Calculated properties

At the WC level, NbRuCo2 (space group P4/mmm) (+1.5% shear strain between [001] and [110]) shows a N(E) within ~0.2 eV of EF of 1.044 states/eV per atom and a mean carrier speed at the Fermi energy of 3.289 10⁵ m/s. According to r2SCAN+rVV10, FePt2Pd (space group P4/mmm) (remark: not the ground state) has a N(E) within ~0.2 eV of EF of 0.668 states/eV per atom, a mean carrier speed at the Fermi energy of 5.588 10⁵ m/s, a spin polarisation near the Fermi level of -32.24 % and a highest spin magnetic moment among all atomic sites of 3.352 μB. According to LDA, Ni2SnSb (space group P-6m2) (-1.2% biaxial strain in the (0001) plane) has a N(E) within ~0.2 eV of EF of 0.492 states/eV per atom and a mean carrier speed at the Fermi energy of 6.461 10⁵ m/s. At the r²SCAN level, In3RhIr2Mg3 (space group P-62m, No. 189) shows a N(E) within ~0.2 eV of EF of 0.439 states/eV per atom. According to GGA-PBEsol, Zn2RhGd3 (space group P4/mmm, No. 123) has a N(E) within ~0.2 eV of EF of 0.744 states/eV per atom, a spin polarisation near the Fermi level of -6.45 %, a G_VRH of 30.48 GPa, a Hill-averaged Young's modulus of 80.49 GPa, an elastic stiffness c11 of 115.1 GPa and an elastic stiffness c12 of 59.19 GPa. According to optB86b-vdW, Hf2Nb2In (space group I4/mmm) has a N(E) within ~0.2 eV of EF of 0.887 states/eV per atom. According to vdW-DF-C09, TiIrRuCu (space group Pmmm) has a N(E) within ~0.2 eV of EF of 1.007 states/eV per atom and a mean carrier speed at the Fermi energy of 3.110 10⁵ m/s. According to GGA-PBEsol, cobalt(II) oxide (CoO) (space group P4_2/mmc, No. 131) has a N(E) within ~0.2 eV of EF of 1.085 states/eV per atom, a mean carrier speed at the Fermi energy of 1.658 10⁵ m/s and a spin polarisation near the Fermi level of -63.41 %. At the PBEsol+SOC level, GaInHfY (space group F-43m, No. 216) shows a N(E) within ~0.2 eV of EF of 0.997 states/eV per atom. At the HSE level, Zr2ZnAl (space group P4/mmm) shows a N(E) within ~0.2 eV of EF of 0.718 states/eV per atom and a mean carrier speed at the Fermi energy of 3.499 10⁵ m/s. According to AM05, AlMgY (space group Imma, No. 74) (in the unit cell of CaMgAl) has a N(E) within ~0.2 eV of EF of 0.887 states/eV per atom. At the r²SCAN level, AgAu2In2 (space group P-3m1, No. 164) shows a N(E) within ~0.2 eV of EF of 0.251 states/eV per atom, an intraband plasma frequency ωp (isotropic average) of 6.299 eV, a basal-plane Drude plasma energy ħω_p of 6.523 eV, a ħω_p,c of 5.823 eV, a ρ × λ (directional average) of 15.06 10⁻¹⁶ Ω m² and an in-plane ρλ product of 14.04 10⁻¹⁶ Ω m². At the vdW-DF2 level, Zr2PdH2 (space group I4/mmm) shows a N(E) within ~0.2 eV of EF of 0.752 states/eV per atom. At the SCAN level, yuanjiangite (SnAu) shows a N(E) within ~0.2 eV of EF of 0.309 states/eV per atom and a mean carrier speed at the Fermi energy of 11.69 10⁵ m/s. According to SCAN, rhodium (Rh) (space group I4/mmm, No. 139) has a N(E) within ~0.2 eV of EF of 1.345 states/eV per atom and a mean carrier speed at the Fermi energy of 5.798 10⁵ m/s. At the r2SCAN+SOC level, Nb3Sb (space group Pm-3n, No. 223) ((110) biaxial strain, ε = +2.4%) shows a N(E) within ~0.2 eV of EF of 0.531 states/eV per atom, an energy difference ΔE with respect to the unstrained lattice of 18.40 meV per atom and an average in-plane stress (tensile positive) of 6.420 GPa. According to HSEsol, Pt5CdP (space group P4/mmm, No. 123) has a N(E) within ~0.2 eV of EF of 0.303 states/eV per atom. At the GGA-PBEsol level, MoPt2-type VPt2 (space group Immm) shows a N(E) within ~0.2 eV of EF of 0.677 states/eV per atom, a mean carrier speed at the Fermi energy of 4.701 10⁵ m/s, an intraband plasma frequency ωp (isotropic average) of 5.730 eV and a ρ × λ (directional average) of 8.328 10⁻¹⁶ Ω m². At the r²SCAN level, Al4TiIr2 (space group R-3m, No. 166) shows a N(E) within ~0.2 eV of EF of 0.308 states/eV per atom. According to LDA, CuNb (space group P4/mmm, No. 123) has a N(E) within ~0.2 eV of EF of 0.808 states/eV per atom, a mean carrier speed at the Fermi energy of 5.596 10⁵ m/s, a G_VRH of 60.60 GPa, a Hill-averaged Young's modulus of 164.7 GPa, an elastic stiffness c11 of 277.3 GPa and an elastic stiffness c12 of 154.2 GPa. At the revTPSS level, AlAuInSc (space group Pmmm, No. 47) (in the unit cell of ScInGaAl) shows a N(E) within ~0.2 eV of EF of 0.442 states/eV per atom. According to optB86b-vdW, La2CuN2 (space group I4/mmm, No. 139) has a N(E) within ~0.2 eV of EF of 0.371 states/eV per atom. At the r²SCAN level, BiSnIn2Pd (space group P3m1, No. 156) shows a N(E) within ~0.2 eV of EF of 0.435 states/eV per atom. At the GGA-PBEsol level, WNbO4 (space group Cmmm, No. 65) shows a N(E) within ~0.2 eV of EF of 0.495 states/eV per atom, a G_VRH of 124.9 GPa, a Hill-averaged Young's modulus of 325.9 GPa, a Poisson's ratio (Hill) of 0.305, an aggregate compressional wave velocity VP of 7.305 km/s and an aggregate shear-wave velocity VS of 3.869 km/s. According to MS-B86bl, TiV2MoN4 (space group P3m1) has a N(E) within ~0.2 eV of EF of 0.478 states/eV per atom. According to GGA-PBEsol, In4NAs3 (space group P3m1) (on the lattice of In4NP3) has a N(E) within ~0.2 eV of EF of 0.087 states/eV per atom. According to LAK, PtRu4Ti3 (space group Pmmm, No. 47) has a N(E) within ~0.2 eV of EF of 0.581 states/eV per atom. At the BLYP level, Co6MoTi (space group P4/mmm, No. 123) shows a N(E) within ~0.2 eV of EF of 0.921 states/eV per atom. According to LDA, Ga3Al2AsBi4 (space group Imm2, No. 44) (in the unit cell of Ga3Al2AsSb4) has a N(E) within ~0.2 eV of EF of 0.052 states/eV per atom. According to BEEF-vdW, NbVW (space group P-3m1) (+5.4% shear strain between [0001] and [1-100]) has a N(E) within ~0.2 eV of EF of 1.126 states/eV per atom, an energy difference ΔE with respect to the unstrained lattice of 8.098 meV per atom and a shear component of the stress tensor of 3.410 GPa. According to r²SCAN, ScAgCd2 (space group Fm-3m) (-0.8% biaxial strain in the (111) plane) has a N(E) within ~0.2 eV of EF of 0.419 states/eV per atom, a mean carrier speed at the Fermi energy of 5.909 10⁵ m/s, an energy difference ΔE with respect to the unstrained lattice of 1.390 meV per atom and an average in-plane stress (tensile positive) of -1.458 GPa. According to GGA-PBEsol, SnMn5 (space group Cmmm, No. 65) (in the unit cell of Mn5Ge) has a N(E) within ~0.2 eV of EF of 0.983 states/eV per atom, a spin polarisation near the Fermi level of 6.17 % and a highest spin magnetic moment among all atomic sites of 2.538 μB.